1. amorphous InGaO_x (In/Ga = 2/1), O atom (of a hydroxyl; neighbours In at 2.21 Å (which has 6 O), In at 2.27 Å (5 O), In at 2.33 Å (5 O); H at 0.973 Å; 0.97 Å from the defect) at interstitial H (charge -1; as a hydroxyl; nearest metals In at 2.6 Å, In at 2.6 Å, In at 2.8 Å, In at 2.9 Å and In at 3.3 Å): LAK ΔSCF on r2SCAN geometries (remark: a learned potential made the glass; metals trap two of the electrons, and in HSE06 such forms are almost never as stable as charge +1; without the cell's charged background, about 0.2 eV higher per unit of positive charge) O 1s core-level binding energy shift relative to the O average in the defect-free film 1.61 eV
2. a-HfO₂/a-SiO₂ stack, O atom (bonded to 1 O at 1.45 Å and 3 Hf at 2.19 to 2.27 Å; bonded to the added O; 3.0 Å into the amorphous HfO2 from the interface) at interstitial O (charge 0; 3.4 Å into the amorphous HfO2 from the interface) in a stack: PBEsol ΔSCF on HSE06 geometries (remark: atoms' shifts narrowly missed their lab check; one small model of the interface) O 1s core-level shift with respect to the mean binding energy in the interior of a-HfO₂ without the defect 2.62 eV, initial-state contribution to the O 1s core-level shift relative to the mean line position inside defect-free amorphous HfO₂ 2.54 eV, final-state shift ΔEFS(O 1s) vs. the mean line inside a-HfO₂ without the defect 0.08 eV
3. amorphous In-Ga-Zn oxide (In:Ga:Zn = 3:2:1), O atom (neighbours Ga at 1.89 Å (which has 5 O), In at 2.06 Å (5 O), In at 2.20 Å (5 O); 2.24 Å from the defect) at an O vacancy holding one H (charge -1; as H on metal; the missing O was bonded to 2 In and 1 Ga; nearest metals Ga at 1.9 Å, In at 2.3 Å, In at 2.3 Å, In at 3.3 Å and In at 3.5 Å): r2SCAN ΔSCF (remark: not checked against measurements; a learned potential made the glass; it may ionize in a larger cell; metals trap two of the electrons, and in HSE06 such forms are almost never as stable as charge +1; without the cell's charged background, about 0.2 eV higher per unit of positive charge) O 1s core-level binding energy shift relative to the O average in the defect-free film -0.44 eV
4. amorphous phase of In-Ga-Zn-O with 1:4:1 cation stoichiometry, O atom (neighbours Ga at 1.84 Å (which has 4 O), Ga at 1.88 Å (5 O), Ga at 1.93 Å (5 O)), non-defective cell, melt-quench realization 8: HSE06 ΔSCF on r2SCAN geometries (remark: not checked against measurements; a learned potential made the glass) O 1s core-level binding energy shift relative to the O average in the defect-free film 0.16 eV
5. amorphous Al2O3 on amorphous InGaZn4O7, O atom (bonded to 3 Al at 1.73 to 1.89 Å; 3.0 Å from the defect's centre; 3.8 Å into the amorphous Al2O3 from the interface) at an O vacancy with 2 N in place of 2 O beside it (charge +3; spin moment 1 μB; 0.8 Å into the amorphous Al2O3 from the interface) in a stack: HSE06 ΔSCF (remark: atoms' shifts narrowly missed their lab check; one small model of the interface; the mean of any spin-split line; includes a wider rearrangement of the stack; atoms move off their sites) O 1s core-level shift with respect to the mean binding energy in the interior of a-Al₂O₃ without the defect 0.58 eV
6. amorphous InZnO_x (In/Zn = 5/1), O atom (neighbours In at 2.13 Å (which has 5 O), In at 2.16 Å (5 O), In at 2.28 Å (6 O), In at 2.38 Å (5 O); 2.61 Å from the defect) at interstitial H (charge -1; as H on metal; nearest metals In at 1.9 Å, In at 1.9 Å, In at 2.3 Å, In at 3.0 Å and Zn at 3.6 Å): r2SCAN ΔSCF (remark: not checked against measurements; a learned potential made the glass; usually not the lowest form at this charge; without the cell's charged background, about 0.2 eV higher per unit of positive charge) O 1s core-level binding energy shift relative to the O average in the defect-free film -0.42 eV
7. hydroxylated anatase TiO₂(001) surface (4.7 terminal OH/nm²), O atom (bonded to H and C; donating an H bond to O) of intact adsorbed EtCOOH, adsorbate coverage of 0.78 per nm²: PBEsol ΔSCF on r2SCAN+rVV10 geometries (remark: not checked against measurements; the real surface's full reconstruction is left out) core-level O 1s binding-energy shift (relative to O bonded to H and C in gaseous EtCOOH) -1.58 eV
8. a-Al₂O₃/(2̄01) β-Ga₂O₃ heterostructure, O atom (bonded to 3 Al at 1.75 to 1.89 Å; 4.4 Å from the defect's centre; 1.0 Å into the amorphous Al2O3 from the interface) at an O vacancy (charge +2; 1.0 Å into the amorphous Al2O3 from the interface) in a stack: r2SCAN ΔSCF on HSE06 geometries (remark: atoms' shifts narrowly missed their lab check; one small model of the interface; the glass has partly ordered) XPS binding-energy shift of O 1s from the same atom's defect-free value 1.43 eV
9. amorphous Ga-Zn oxide (Ga:Zn = 2:1), O atom (neighbours Ga at 1.86 Å (which has 4 O), Ga at 1.89 Å (4 O), Ga at 1.90 Å (4 O)), defect-free, quenched sample 8: r2SCAN ΔSCF (remark: not checked against measurements; a learned potential made the glass) O 1s core-level binding energy shift relative to the O average in the defect-free film 0.50 eV
10. amorphous GaZnO_x (Ga/Zn = 1/5), O atom (neighbours Zn at 1.90 Å (which has 4 O), Zn at 1.91 Å (3 O), Zn at 1.94 Å (4 O), Zn at 2.07 Å (4 O); 3.23 Å from the defect) at an O vacancy holding two H (charge 0; as two H on metals; the missing O was bonded to 1 Ga and 3 Zn; nearest metals Ga at 1.8 Å, Zn at 2.0 Å, Zn at 2.7 Å, Zn at 2.8 Å and Zn at 3.1 Å): LAK ΔSCF on r2SCAN geometries (remark: not checked against measurements; a learned potential made the glass) O 1s core-level binding energy shift relative to the O average in the defect-free film -0.01 eV
11. amorphous In-Ga-Zn oxide (In:Ga:Zn = 2:1:2), O atom (neighbours Ga at 1.91 Å (which has 4 O), Zn at 2.02 Å (4 O), Zn at 2.15 Å (4 O), In at 2.18 Å (5 O); 2.38 Å from the defect) at an O vacancy (charge +2; the missing O was bonded to 1 In, 1 Ga and 2 Zn; nearest metals Ga at 2.1 Å, Zn at 2.4 Å, In at 2.6 Å, Zn at 2.8 Å and In at 3.1 Å): HSE06 ΔSCF on r2SCAN geometries (remark: not checked against measurements; a learned potential made the glass; includes a lasting rearrangement of the glass; without the cell's charged background, about 0.2 eV higher per unit of positive charge) O 1s core-level binding energy shift relative to the O average in the defect-free film 1.15 eV
12. clean h-La₂O₃(0001) surface, surface O atom (bonded to 2 La, and to C of the adsorbate; 1.6 Å above the adsorbate-free surface's top heavy atom) beside reacted hexafluorobutadiene (split into 3 × F (on La) and C4F3 (on La and O)), adsorbate coverage of 0.83 per nm²: r2SCAN ΔSCF on r2SCAN+rVV10 geometries (remark: its lab check passed, but had no case like this; the substrate's O line converged slowly; other products may be lower; a little less sure, as it converged slowly) O 1s CLS relative to the substrate component 4.61 eV, final-state term of ΔEB(O 1s) relative to the substrate peak 1.41 eV
13. Mo(110)/a-SiO₂/Mo(110) stack with 1.8 extra O atoms per nm², O atom (bonded to 2 Mo at 1.97 to 2.08 Å and 1 La at 2.21 Å; bonded to the added La; 1.3 Å outside the electrode's outer plane) at La on Mo's site (1.6 Å into the amorphous SiO2 from the electrode's outer plane) in a stack: r2SCAN ΔSCF (remark: atoms' shifts narrowly missed their lab check; one small model of the interface; the stack has a lower, rebuilt form; includes a wider rearrangement of the stack; atoms move off their sites; the shift's zero is unsure by a few tenths of an eV) O 1s binding energy shift with respect to the average in defect-free amorphous SiO₂ at 3–5.5 Å from the metal -2.34 eV
14. amorphous InGaO_x (In/Ga = 3/1), O atom (neighbours Ga at 1.89 Å (which has 4 O), Ga at 1.99 Å (5 O), In at 2.20 Å (6 O), In at 2.31 Å (7 O); 2.47 Å from the defect) at interstitial H (charge -1; as H on metal; nearest metals Ga at 1.7 Å, In at 2.0 Å, Ga at 2.6 Å, In at 3.6 Å and Ga at 3.7 Å): HSE06 ΔSCF on r2SCAN geometries (remark: not checked against measurements; a learned potential made the glass; usually not the lowest form at this charge; without the cell's charged background, about 0.2 eV higher per unit of positive charge) O 1s core-level binding energy shift relative to the O average in the defect-free film -0.11 eV
15. orthorhombic Hf0.5Zr0.5O2(100) on amorphous SiO2, O atom (bonded to 1 O at 1.46 Å, 2 Hf at 2.10 to 2.29 Å and 1 Zr at 2.21 Å; 2.5 Å from the defect's centre; 2.1 Å into the orthorhombic Hf0.5Zr0.5O2 from the interface) at an O vacancy with added 2 F (charge +2; 0.3 Å into the orthorhombic Hf0.5Zr0.5O2 from the interface) in a stack: PBEsol ΔSCF on HSE06 geometries (remark: atoms' shifts narrowly missed their lab check; one small model of the interface; the alloy is an ordered stand-in; the defect has rebonded away from its first site; a final state kept from drawing electrons into an empty level) O 1s core-level binding-energy shift relative to the mean line inside the defect-free orthorhombic Hf₀.₅Zr₀.₅O₂ 3.18 eV, O 1s shift, initial-state part, relative to the mean line inside the defect-free orthorhombic Hf₀.₅Zr₀.₅O₂ 2.85 eV, final-state (screening) component of the O 1s binding-energy shift with respect to the mean peak position inside the orthorhombic Hf₀.₅Zr₀.₅O₂ without the defect 0.33 eV
16. amorphous HfO2 on amorphous Al2O3, O atom (bonded to 2 Al at 1.75 to 1.76 Å and 1 Hf at 2.11 Å; 2.4 Å from the defect's centre; 0.9 Å into the amorphous Al2O3 from the interface) at interstitial H (charge -1; 0.2 Å into the amorphous HfO2 from the interface) in a stack: r2SCAN ΔSCF on HSE06 geometries (remark: atoms' shifts narrowly missed their lab check; one small model of the interface; includes a wider rearrangement of the stack) O 1s core-level shift with respect to the mean binding energy in the interior of a-Al₂O₃ without the defect 0.11 eV
17. orthorhombic Hf₀.₅Zr₀.₅O₂ capacitor with TiN(111) electrodes, O atom (bonded to 3 Ti at 2.06 to 2.54 Å and 2 Hf at 2.17 to 2.27 Å; 2.6 Å from the defect's centre; 1.5 Å outside the electrode's outer plane that the polarization points away from) at interstitial H (1.8 Å into the orthorhombic Hf0.5Zr0.5O2 from the electrode's outer plane that the polarization points away from) in a stack: r2SCAN ΔSCF (remark: atoms' shifts narrowly missed their lab check; one small model of the interface; the stack's own moments are left out) XPS binding-energy shift of O 1s from the same atom's defect-free value -0.15 eV
18. amorphous HfO2 on monolayer MoS2, O atom (bonded to 3 Hf at 2.02 to 2.21 Å; 2.2 Å from the defect's centre; 4.1 Å into the amorphous HfO2 from the interface) at an O vacancy (charge +2; 3.1 Å into the amorphous HfO2 from the interface) in a stack: HSE06 ΔSCF on HSE06+D3(BJ) geometries (remark: atoms' shifts narrowly missed their lab check; one small model of the interface) O 1s core-level shift with respect to the mean binding energy in the interior of a-HfO₂ without the defect 0.84 eV
19. amorphous GaZnO_x (Ga/Zn = 1/1), O atom (neighbours Ga at 1.84 Å (which has 4 O), Ga at 1.93 Å (5 O), Zn at 2.12 Å (3 O), Zn at 2.23 Å (4 O); 2.57 Å from the defect) at interstitial H (charge -1; as H on metal; nearest metals Zn at 1.7 Å, Zn at 1.7 Å, Zn at 2.8 Å, Zn at 3.1 Å and Ga at 3.2 Å): LAK ΔSCF on r2SCAN geometries (remark: not checked against measurements; a learned potential made the glass; usually not the lowest form at this charge; without the cell's charged background, about 0.2 eV higher per unit of positive charge) O 1s core-level binding energy shift relative to the O average in the defect-free film -0.46 eV
20. SiO₂ film on the Si(001) substrate, O atom (bonded to 2 Si at 1.61 to 1.65 Å with an angle of 153°; 3.5 Å from the defect's centre; 0.4 Å into the amorphous SiO2 from the interface) at a Si dangling bond (backed by three Si) (charge 0; spin moment 1 μB; 0.8 Å into the Si from the interface) in a stack: PBEsol ΔSCF on HSE06 geometries (remark: atoms' shifts narrowly missed their lab check; one small model of the interface; the mean of any spin-split line) O 1s core-level shift with respect to the mean binding energy in the interior of a-SiO₂ without the defect -1.03 eV
21. alpha-SnO (P4/nmm), pair made of In incorporated on the Sn sublattice and an O-site vacancy (In_Sn–V_O), charge -1, atom: O with 3 Sn at 2.17 to 2.19 Å and 1 In at 2.38 Å, 2.4 Å from the defect: r2SCAN ΔSCF (remark: such values missed their lab check) O 1s core-electron binding energy shift (ΔCEBE) relative to the pristine lattice -0.35 eV, O 1s BE shift due to initial-state effects, relative to the perfect lattice -0.36 eV, final-state contribution to the O 1s core-level shift relative to the perfect crystal 0.01 eV
22. h-BN (P6₃/mmc), pair made of Be incorporated on the B sublattice and O incorporated on the N sublattice (Be_B–O_N), at the measured lattice, charge 0, atom: O with 2 B at 1.44 Å and 1 Be at 1.58 Å, part of the defect: HSE06 ΔSCF on r2SCAN geometries (remark: such values missed their lab check) O 1s XPS chemical shift vs. O on the N site (q = +1) -2.07 eV
23. amorphous InGaO_x (In/Ga = 1/2), O atom (of a hydroxyl; neighbours Ga at 1.86 Å (which has 4 O), In at 2.26 Å (5 O); H at 0.986 Å; 0.99 Å from the defect) at interstitial H (charge -1; as a hydroxyl; nearest metals Ga at 2.4 Å, In at 2.7 Å, Ga at 2.8 Å, Ga at 3.1 Å and Ga at 3.2 Å): HSE06 ΔSCF on r2SCAN geometries (remark: a learned potential made the glass; metals trap two of the electrons, and in HSE06 such forms are almost never as stable as charge +1; includes a lasting rearrangement of the glass; without the cell's charged background, about 0.2 eV higher per unit of positive charge) O 1s core-level binding energy shift relative to the O average in the defect-free film 0.64 eV
24. wurtzite BeO (P63mc), Li on Be's site next to interstitial H, charge 0, atom: O with 1 H at 0.97 Å and 3 Be at 1.69 Å, 1.0 Å from the defect: HSE06 ΔSCF on r2SCAN geometries (remark: such values missed their lab check) O 1s core-electron binding energy shift (ΔCEBE) relative to the pristine lattice 1.99 eV
25. uncovered (110) face of tungsten, O atom (bonded to C and Al, and to W of the surface) of intact adsorbed AlMe2(OiPr), adsorbate coverage of 0.88 per nm²: PBEsol ΔSCF on r2SCAN+rVV10 geometries (remark: not checked against measurements; at best metastable, as a reacted form is lower) core-level O 1s binding-energy shift (relative to O bonded to C and Al in gaseous AlMe2(OiPr), after adding the adsorbate-free surface's work function) -0.16 eV
26. amorphous SiO2 with 4.1 OH per nm², O atom (in C12H28HfO4; bonded to C and Hf; O-C 1.41 Å, O-Hf 1.94 Å) of reacted Hf(OiPr)4 (split into C9H21HfO3 (on O) and C3H7O (on Si)), coverage 0.34 per nm²: HSE06 ΔSCF on r2SCAN+rVV10 geometries (remark: not checked against measurements; one small patch, and a learned potential made the glass; the surface is metastable, as it has a lower form; other products may be lower) core-level O 1s binding-energy shift (relative to O bonded to C and Hf in gaseous Hf(OiPr)4) -0.70 eV
27. Al2O3 on Si(001), O atom (bonded to 3 Al at 1.85 to 1.96 Å; 2.8 Å from the defect's centre; 6.0 Å into the amorphous Al2O3 from the interface) at an O vacancy (charge 0; 3.8 Å into the amorphous Al2O3 from the interface) in a stack: HSE06 ΔSCF (remark: atoms' shifts narrowly missed their lab check; one small model of the interface; includes a wider rearrangement of the stack) O 1s core-level shift with respect to the mean binding energy in the interior of a-Al₂O₃ without the defect 0.81 eV
28. amorphous Ga-Zn oxide (Ga:Zn = 1:2), O atom (of a hydroxyl; neighbours Ga at 1.88 Å (which has 4 O), Zn at 1.98 Å (4 O); H at 1.037 Å; 1.04 Å from the defect) at interstitial H (charge +1; as a hydroxyl; nearest metals Ga at 2.3 Å, Zn at 2.4 Å, Ga at 2.4 Å, Ga at 2.6 Å and Zn at 2.7 Å): r2SCAN ΔSCF (remark: a learned potential made the glass; without the cell's charged background, about 0.2 eV higher per unit of positive charge) O 1s core-level binding energy shift relative to the O average in the defect-free film 1.27 eV
29. amorphous In-Ga oxide (In:Ga = 1:1), O atom (neighbours Ga at 1.88 Å (which has 4 O), In at 2.04 Å (4 O), In at 2.18 Å (5 O); 2.31 Å from the defect) at an O vacancy holding one H (charge +1; as H on metal; the missing O was bonded to 3 In and 1 Ga; nearest metals In at 2.0 Å, In at 2.1 Å, Ga at 2.4 Å, In at 2.6 Å and In at 3.8 Å): r2SCAN ΔSCF (remark: not checked against measurements; a learned potential made the glass; without the cell's charged background, about 0.2 eV higher per unit of positive charge) O 1s core-level binding energy shift relative to the O average in the defect-free film 0.27 eV
30. amorphous Al₂O₃ on single-layer WSe₂, O atom (bonded to 2 Al at 1.68 to 1.72 Å with an angle of 116°; 0.0 Å from the defect's centre; 1.5 Å into the amorphous Al2O3 from the interface) at an O dangling bond (backed by two Al) (charge -1; 1.5 Å into the amorphous Al2O3 from the interface) in a stack: r2SCAN ΔSCF on HSE06+D3(BJ) geometries (remark: atoms' shifts narrowly missed their lab check; one small model of the interface) XPS binding-energy shift of O 1s from the same atom's defect-free value -3.96 eV
31. amorphous In-Zn oxide (In:Zn = 1:5), O atom (of a hydroxyl; neighbours Zn at 2.03 Å (which has 4 O), Zn at 2.04 Å (4 O), In at 2.42 Å (6 O); H at 1.001 Å; 1.0 Å from the defect) at interstitial H (charge -1; as a hydroxyl; nearest metals Zn at 2.4 Å, Zn at 2.4 Å, In at 2.6 Å, Zn at 2.7 Å and In at 2.9 Å): LAK ΔSCF on r2SCAN geometries (remark: a learned potential made the glass; it may ionize in a larger cell; metals trap two of the electrons, and in HSE06 such forms are almost never as stable as charge +1; without the cell's charged background, about 0.2 eV higher per unit of positive charge) O 1s core-level binding energy shift relative to the O average in the defect-free film 1.15 eV
32. amorphous phase of In-Ga-Zn-O with 2:3:1 cation stoichiometry, O atom (neighbours In at 2.04 Å (which has 5 O), In at 2.10 Å (6 O), In at 2.34 Å (4 O); 1.99 Å from the defect) at an O vacancy holding one H (charge -1; as H on metal; the missing O was bonded to 3 In and 1 Ga; nearest metals Ga at 2.0 Å, In at 2.3 Å, In at 2.3 Å, In at 2.4 Å and Ga at 2.8 Å): LAK ΔSCF on r2SCAN geometries (remark: not checked against measurements; a learned potential made the glass; it may ionize in a larger cell; metals trap two of the electrons, and in HSE06 such forms are almost never as stable as charge +1; includes a lasting rearrangement of the glass; without the cell's charged background, about 0.2 eV higher per unit of positive charge) O 1s core-level binding energy shift relative to the O average in the defect-free film -1.27 eV